nickel disilicide (Fm-3m), suspended (111)-oriented film, 1.24 nm in thickness,, 12-atomic-layer slab, Si-terminated on both sides, unrelaxed spacing of 0.78 Å to the subsurface Ni layer, ordered N adlayer of 8 atoms/nm² on the top surface by RPBE on rescaled r2SCAN geometries (remark: not checked against measurements) => adsorption energy per N atom (against ½ N2, negative if bound, without zero-point energy) 1.59 eV